Simulation summary

amorphous InGaZnO4, O atom (bonded to 2 In, 1 Ga and 1 Zn; 2.89 Å from the defect) at interstitial H (charge -1; as H on metal; nearest metals Ga at 1.8 Å, In at 1.9 Å, Ga at 2.7 Å, Zn at 3.0 Å and In at 3.1 Å) by DFT (r2SCAN) (remark: not checked against measurements; a learned potential made the glass; usually not the lowest form at this charge; without the cell's charged background, about 0.2 eV higher per unit of positive charge; with the core hole its sign may differ) => initial-state ΔBE(O 1s) vs. the O mean in the defect-free film 0.01 eV, initial-state ΔBE(O 1s) vs. the same atom without the defect 0.02 eV
amorphous In-Ga-Zn oxide (In:Ga:Zn = 2:1:1), O atom (bonded to 1 Ga and 2 Zn; 3.06 Å from the defect) at interstitial H (charge -1; as H on metal; nearest metals Zn at 1.7 Å, Zn at 1.7 Å, In at 2.5 Å, Ga at 3.0 Å and Zn at 3.2 Å) by DFT (r2SCAN) (remark: not checked against measurements; a learned potential made the glass; usually not the lowest form at this charge; without the cell's charged background, about 0.2 eV higher per unit of positive charge; with the core hole its sign may differ) => initial-state ΔBE(O 1s) vs. the O mean in the defect-free film -0.63 eV, initial-state ΔBE(O 1s) vs. the same atom without the defect -0.30 eV
amorphous indium-zinc oxide (1:2 In:Zn), O atom (bonded to 3 In and 1 Zn; 3.33 Å from the defect) at an O vacancy (charge +2; the missing O was bonded to 4 In; nearest metals In at 2.4 Å, In at 2.4 Å, In at 2.5 Å, In at 2.7 Å and Zn at 3.0 Å) by DFT (r2SCAN) (remark: not checked against measurements; a learned potential made the glass; the structure isn't a minimum in HSE06; without the cell's charged background, about 0.2 eV higher per unit of positive charge; with the core hole its sign may differ) => initial-state ΔBE(O 1s) vs. the O mean in the defect-free film -0.04 eV, initial-state ΔBE(O 1s) vs. the same atom without the defect 0.02 eV
amorphous InGaZnO_x (In/Ga/Zn molar ratio 2/1/2), O atom (bonded to 1 In, 1 Ga and 2 Zn; to 1 Ga and 2 Zn without the defect; 2.64 Å from the defect) at interstitial H (charge -1; as H on metal; nearest metals Zn at 1.8 Å, In at 1.8 Å, Zn at 3.0 Å, Ga at 3.0 Å and In at 3.0 Å) by DFT (r2SCAN) (remark: not checked against measurements; a learned potential made the glass; usually not the lowest form at this charge; includes a lasting rearrangement of the glass; without the cell's charged background, about 0.2 eV higher per unit of positive charge; with the core hole its sign may differ) => initial-state ΔBE(O 1s) vs. the O mean in the defect-free film -0.21 eV, initial-state ΔBE(O 1s) vs. the same atom without the defect 0.18 eV
amorphous indium-zinc oxide (1:3 In:Zn), O atom (bonded to 1 In and 2 Zn; 2.65 Å from the defect) at an O vacancy holding two H (charge 0; as two H on metals; the missing O was bonded to 1 In and 3 Zn; nearest metals Zn at 2.1 Å, Zn at 2.1 Å, Zn at 2.3 Å, In at 2.3 Å and Zn at 3.2 Å) by DFT (r2SCAN) (remark: not checked against measurements; a learned potential made the glass; with the core hole its sign may differ) => initial-state ΔBE(O 1s) vs. the O mean in the defect-free film -0.76 eV, initial-state ΔBE(O 1s) vs. the same atom without the defect -0.27 eV
amorphous InGaZnO_x (In/Ga/Zn molar ratio 3/1/2), O atom (neighbours Ga at 1.89 Å (which has 4 O), Zn at 2.00 Å (3 O), In at 2.20 Å (6 O), In at 2.41 Å (6 O); 2.61 Å from the defect) at an O vacancy holding one H (charge +1; as H on metal; the missing O was bonded to 3 In and 1 Zn; nearest metals Zn at 1.7 Å, In at 2.2 Å, In at 2.5 Å, In at 2.6 Å and In at 3.4 Å) by DFT (r2SCAN) (remark: not checked against measurements; a learned potential made the glass; includes a lasting rearrangement of the glass; without the cell's charged background, about 0.2 eV higher per unit of positive charge; with the core hole its sign may differ) => initial-state ΔBE(O 1s) vs. the O mean in the defect-free film 0.39 eV, initial-state ΔBE(O 1s) vs. the same atom without the defect 0.41 eV